Simulation summary

DFT-LDA gives CuInGeS₄ [I4̄] an electron effective mass of 0.19 m_e.
GLLB-SC predicts that Y₂O₃ [R3̄c] (under biaxial strain of -1.5% in the (0001) plane) has an electron effective mass of 0.49 m_e.
WC predicts that Mg₃ZnO₄ [Pm3̄m] has an electron effective mass of 0.28 m_e.
DFT (PBE) gives CdZnS₂ [P4̄m2] an electron effective mass of 0.14 m_e.
DFT (r2SCAN) gives Ga2BP3 [Imm2] (at 20 GPa) (remark: doubtful) an electron effective mass of 0.31 m_e.
revTPSS gives Sc₂Cd₃SnO₈ [Cm] (ε_[001] = +1%, uniaxial) an electron effective mass of 0.29 m_e.
PBE+D3(BJ) predicts that WMoSSe₃ [P3m1] (ε_[112̄0] = -1%, uniaxial) (remark: doubtful) has an electron effective mass of 0.51 m_e.
GFN1-xTB (tight binding) gives alpha-Si₃N₄ [P31c] (under biaxial strain of -1% in the (0001) plane) an electron effective mass of 0.94 m_e. Experimentally, Si3N4 (amorphous) has an electron mass of 0.5 m_e (film, approximate value).
GLLB-SC gives Cs2PtC2 [P-3m1] (-0.75% biaxial strain in the (10-10) plane) an electron effective mass of 0.38 m_e.
DFT (PBEsol) predicts that ScAlN₂ [Cm] ((010) in-plane biaxial strain of -1.5%, no out-of-plane cell relaxation) has an electron effective mass of 1.23 m_e.
DFT (PBEsol) gives Ba₂LaTaO₆ [C2/m] (under biaxial strain of -1% in the (001) plane) an electron effective mass of 0.75 m_e.
TASK predicts that Cd₂ZnS₂Se [Imm2] has an electron effective mass of 0.19 m_e.
DFT (PBE) predicts that CsPbClI2 [Pmmm] has an electron effective mass of 0.79 m_e.
DFT-LDA predicts that RbInTe₂ [I4/mcm] has an electron effective mass of 0.27 m_e.
DFT (PBE) predicts that Ag₂LiScBr₆ [Fm3̄m] (at 6 gigapascals) has an electron effective mass of 0.23 m_e.
DFT (r2SCAN) predicts that Ba₂TiPbO₆ [Amm2] ((001) in-plane biaxial strain of +3%, no out-of-plane cell relaxation) has an electron effective mass of 0.51 m_e.
PBEsol+D3 gives CdMg₃O₄ [P3m1] (strained +5.4% in shear between [0001] and [112̄0]) an electron effective mass of 0.30 m_e.
DFT-LDA gives InGaSSe [R3m] (ε_[112̄0] = -3%, uniaxial) an electron effective mass of 0.13 m_e.
DFT (PBEsol) predicts that PbSi₅N₈ [R3̄m] has an electron effective mass of 0.29 m_e.
GFN1-xTB (tight binding) gives rock-salt AgCl [Fm-3m] (+1.6% biaxial strain in the (111) plane) an electron effective mass of 0.74 m_e. Measurements on unstrained AgCl (Fm-3m) find an electron mass of 0.431 m_e (polaron mass, low temperature, cyclotron resonance).
DFT (PBEsol) gives MgZnSe₂ [R3m] an electron effective mass of 0.13 m_e.
LAK predicts that Mg2Zn3O5 [R3m] has an electron effective mass of 0.27 m_e.
DFT (PBE) gives GeCSe₄ [Cc] an electron effective mass of 1.28 m_e.
DFT (PBE) predicts that HfZrTi₂O₈ [C222] (ε_[001] = +0.8%, uniaxial) (remark: doubtful) has an electron effective mass of 0.74 m_e.
DFT (PBEsol) gives GaP [R3̄m] an electron effective mass of 0.27 m_e. When GaP (F-43m) is measured, the electron mass is 0.25 m_e (n-type, cyclotron mass, B along [100], pulsed-field cyclotron resonance).
DFT (PBEsol) predicts that KScTi₂O₆ [Pmm2] (remark: doubtful) has an electron effective mass of 1.35 m_e.
DFT (PBE) gives ZrTi3O8 [P2/m] (-1.5% biaxial strain in the (100) plane) (remark: doubtful) an electron effective mass of 0.97 m_e.
optB88-vdW gives CdHgBe₂Te₄ [P3m1] an electron effective mass of 0.09 m_e.
PBE+D3(BJ) gives WMoSTe₂Se [Pmn2₁] (under biaxial strain of +1.2% in the (010) plane) an electron effective mass of 0.47 m_e.
DFT (PBE) gives InGa₂Al₂N₅ [Cm] an electron effective mass of 0.19 m_e.
DFT (PBE) predicts that NaMgVO₄ [Cmcm] (remark: doubtful) has an electron effective mass of 5.44 m_e.
rev-vdW-DF2 gives Ge₅SiN₈ [Pm] an electron effective mass of 0.29 m_e.